La$_{\mathrm{Y}}$ in Y$_{2}$RuNi (P4/mmm, No. 123) (1 in 16) was studied in PBEsol, where its N(E) within ~0.4 eV of E$_{F}$ equals 0.474 states/eV per atom. Within PBEsol, Mn$_{\mathrm{Ru}}$ in V$_{3}$Mo$_{2}$Ru (P4/mmm, No. 123) (1 in 4) is found to have a N(E) within ~0.4 eV of E$_{F}$ of 0.690 states/eV per atom. N substituting for S (site 2 of 3) in TaSnS3Se (P3m1) (1 in 12) was studied in r2SCAN+D3(BJ)-ATM, where its N(E) within ~0.4 eV of E$_{F}$ equals 0.403 states/eV per atom. VBiO$_{3}$ (Pnma, No. 62) was studied in PBEsol, where its N(E) within ~0.4 eV of E$_{F}$ equals 0.486 states/eV per atom, its spin polarisation of the electronic states near the Fermi level equals 96.24 % and its largest local spin magnetic moment μ$_{spin}$ equals 1.559 μB.